Computed values

orthorhombic TiPtSi (space group Pnma), in the ZrPtSi lattice
functional: r2SCAN
electronic density of states near the Fermi level (within about 0.4 eV): 0.481 states/eV per atom

orthorhombic V3CrO8 (space group Cmmm), (001) plane strained biaxially by +0.5%
functional: PBEsol
electronic density of states near the Fermi level (within about 0.4 eV): 0.462 states/eV per atom
spin polarisation in the vicinity of the Fermi level: 63.65 %
largest local spin magnetic moment μ_spin: 2.001 μB
strain energy: 0.578 meV/atom
average in-plane stress (tensile positive): 2.007 GPa

trigonal Al3B5N8 (space group P3m1)
functional: PBE+D3(BJ)
electronic density of states near the Fermi level (within about 0.4 eV): 0.189 states/eV per atom

hexagonal ordered W0.5Mo0.5N (space group P-6m2), (0001) plane strained biaxially by -1.2%
functional: vdW-DF-C09
electronic density of states near the Fermi level (within about 0.4 eV): 0.467 states/eV per atom

monoclinic Hf4Ir7Co (space group C2/m)
functional: RPBE
electronic density of states near the Fermi level (within about 0.4 eV): 0.995 states/eV per atom

trigonal ordered Hf1.5Ti0.5AlC (space group P-3m1), P-3m1 atomic arrangement with 17% mixed pairs
functional: PBE
electronic density of states near the Fermi level (within about 0.4 eV): 0.346 states/eV per atom

monoclinic Al2NAs (space group Pm)
functional: PBEsol
electronic density of states near the Fermi level (within about 0.4 eV): 0.081 states/eV per atom

hexagonal AlB2As3 (space group P-6m2), under 0.5 GPa
functional: LDA
electronic density of states near the Fermi level (within about 0.4 eV): 0.263 states/eV per atom

Pb5Ge7 (space group P3)
functional: LDA
electronic density of states near the Fermi level (within about 0.4 eV): 0.298 states/eV per atom
G_Hill: 26.69 GPa
Hill-averaged Young's modulus: 68.08 GPa
C11: 86.02 GPa
C12: 34.55 GPa
C13: 27.39 GPa

trigonal Pt9Al2Ge (space group P-3m1)
functional: PBEsol
electronic density of states near the Fermi level (within about 0.4 eV): 0.461 states/eV per atom

ScTaFe4 (space group P-6m2), no spin
functional: PBEsol
electronic density of states near the Fermi level (within about 0.4 eV): 1.448 states/eV per atom
energy relative to the ferromagnetically initialized state: 44.87 meV per Fe atom

monoclinic RhBi2, (001) plane strained biaxially by +3%
functional: PBEsol
electronic density of states near the Fermi level (within about 0.4 eV): 0.407 states/eV per atom
strain energy: 23.35 meV/atom
average in-plane stress (tensile positive): 4.917 GPa

rhombohedral NbW (space group R-3m)
functional: PBE
electronic density of states near the Fermi level (within about 0.4 eV): 0.694 states/eV per atom
total energy with respect to the Cmmm-ordered phase: 1.650 meV/atom

trigonal Ta5MoC3N3 (space group P3m1), under uniaxial strain of +1% in the [11-20] direction
functional: PBEsol
electronic density of states near the Fermi level (within about 0.4 eV): 0.352 states/eV per atom
strain energy: 1.695 meV/atom
longitudinal stress in uniaxial tension (+) or compression (−): 5.478 GPa

monoclinic NbMoO4 (space group C2/m), (010) plane strained biaxially by +1.2%
functional: LDA
electronic density of states near the Fermi level (within about 0.4 eV): 0.322 states/eV per atom

orthorhombic Mo3SnTe8 (space group Pmm2), [100]–[001] shear strain: +2.25%
functional: LDA
electronic density of states near the Fermi level (within about 0.4 eV): 0.378 states/eV per atom
strain energy: 1.577 meV/atom
shear component of the stress tensor: 0.875 GPa

trigonal Mo3O (space group P-31c), under 3 GPa
functional: PBE
electronic density of states near the Fermi level (within about 0.4 eV): 0.794 states/eV per atom

tetragonal ReWMo2O12 (space group I4mm), [001] axis strained by +2.4%, remaining dimensions unchanged
functional: PBEsol
remark: doubtful
electronic density of states near the Fermi level (within about 0.4 eV): 0.142 states/eV per atom
strain energy: 3.717 meV/atom

rhombohedral ordered Hf0.75Ti0.25W2 (space group R3m), [0001] axis strained by +1.6%, remaining dimensions unchanged
functional: PBE
electronic density of states near the Fermi level (within about 0.4 eV): 0.482 states/eV per atom
strain energy: 4.878 meV/atom
longitudinal stress in uniaxial tension (+) or compression (−): 5.558 GPa

orthorhombic NbMnB2 (space group Amm2), treated as non-magnetic
functional: r2SCAN
electronic density of states near the Fermi level (within about 0.4 eV): 0.806 states/eV per atom

trigonal Pt3Ni4Ge3Si (space group P3m1), (0001) plane strained biaxially by +1.6%
functional: PBEsol
electronic density of states near the Fermi level (within about 0.4 eV): 0.469 states/eV per atom
strain energy: 3.639 meV/atom
average in-plane stress (tensile positive): 2.548 GPa

PdRh2O4 (space group Fd-3m)
functional: r2SCAN
remark: doubtful
electronic density of states near the Fermi level (within about 0.4 eV): 0.825 states/eV per atom

Au6AsPO8 (space group P23), on the lattice of Ag6AsPO8
functional: vdW-DF
remark: doubtful
electronic density of states near the Fermi level (within about 0.4 eV): 0.278 states/eV per atom

trigonal InAl5N5Sb (space group P3m1)
functional: PBEsol
remark: doubtful
electronic density of states near the Fermi level (within about 0.4 eV): 0.135 states/eV per atom